We ran r2SCAN on Sr2Fe3O3S2 [Pbam] and found that its gap slope with pressure is -26.0 meV/GPa, its calculated gap slope with log volume is 2.29 eV, its calculated least direct gap slope with log volume is 2.16 eV, its log moment slope with log volume is 0.09 and its hydrostatic bulk modulus is 87.9 GPa.

When BiCu3O2(SeO3)2Cl [Pmmn] is calculated with r2SCAN+rVV10, the gap slope with pressure is -10.0 meV/GPa, the calculated gap slope with log volume is 0.69 eV, the calculated least direct gap slope with log volume is -1.96 eV, the log moment slope with log volume is 0.07 and the hydrostatic bulk modulus is 69.0 GPa.

When La2Te2S [Ibam] is calculated with r2SCAN+rVV10, the gap slope with pressure is -76.3 meV/GPa, the calculated gap slope with log volume is 3.94 eV, the calculated least direct gap slope with log volume is 5.24 eV and the hydrostatic bulk modulus is 51.6 GPa.

When BiRuO4 [Pc] is calculated with r2SCAN, the gap slope with pressure is -14.5 meV/GPa, the calculated gap slope with log volume is 1.91 eV, the calculated least direct gap slope with log volume is 3.27 eV, the log moment slope with log volume is 0.65 and the hydrostatic bulk modulus is 132 GPa.